Calculated properties

hybrid DFT (HSE06) run on tetragonal V2WRh (P4/mmm, no. 123), lattice parameters set to Ti2WRh values finished: calculated band gap = 0.00 eV
hybrid DFT (HSE06) run on tetragonal Zr2Rh2BiSb (P-4m2, no. 115) finished: calculated band gap = 1.43 eV
optB86b-vdW run on monoclinic ordered Mg2Ta0.5Nb0.5N3 (Cm, no. 8), +2.4% equibiaxial strain in (100) finished: calculated band gap = 2.82 eV
hybrid DFT (HSE06) run on tetragonal W5NbRh2 (P-4m2, no. 115) finished: calculated band gap = 0.00 eV
hybrid DFT (HSE06) run on cubic ordered Mg0.75Cd0.25Se (P-43m, no. 215) finished: calculated band gap = 3.03 eV
AM05 run on hexagonal MgNi2Cu3 (P6/mmm, no. 191) finished: calculated band gap = 0.00 eV
PBE0 run on tetragonal ordered Cd0.4Zn0.6S0.8Se0.2 (I-4m2, no. 119) finished: calculated band gap = 2.95 eV
HSE06+D3(BJ) run on trigonal HfZrTiTe6 (P312, no. 149) finished: calculated band gap = 0.00 eV
SCAN+rVV10 run on trigonal ordered Mg0.5Cd0.25Zn0.25Te (P3m1, no. 156) finished: calculated band gap = 1.45 eV
r²SCAN+rVV10 run on pyrite-type tin dioxide (Pa-3, no. 205), +0.75% shear, axes [110] and [001] finished: calculated band gap = 1.69 eV [experiment: unstrained SnO2 (phase not stated): band gap 3.5 eV (before swift heavy ion irradiation)]
PBEsol+DMFT run on CsKPdCl4 (Pmmm), -3% biaxial strain in the (001) plane (remark: doubtful: the differences between the cells may be largely numerical noise or rounding) finished: calculated band gap = 1.60 eV
hybrid DFT (HSE06) run on NaCdP (P4/nmm) finished: calculated band gap = 0.95 eV